According to optB88-vdW//r²SCAN+rVV10, the reaction Ru(EtCp)2 → Ru(EtCp)* + EtCp* (Ru(EtCp)2 = bis(ethylcyclopentadienyl)ruthenium) at a full inhibitor layer of 1,2,4-triazole (bound by triazole → C2H2N3* + ½ H2; 5.4 per nm²), less one molecule per cell, on Cu (111), bare (1.48 nm² cell) (remark: not checked against measurements; a product has no bond to the surface, and might desorb; the inhibitors move aside, over an unknown barrier) has a reaction energy (from the separated reactants to the adsorbed products) of 1.00 eV.

At the rev-vdW-DF2//r²SCAN+rVV10 level, the reaction [C3H4F3S]* + MoCl5 → Cl* + [C3H4F3S]MoCl4 at a full inhibitor layer of CF3C2H4SH (bound by CF3C2H4SH → C3H4SF3* + ½ H2; 5.6 per nm²), less one molecule per cell, on clean TiN(100) (1.78 nm² cell) (remark: not checked against measurements; in the adsorbed product the ligand only bridges to the surface; other bonds change too) shows a reaction energy (from the separated reactants to the adsorbed products) of -0.97 eV.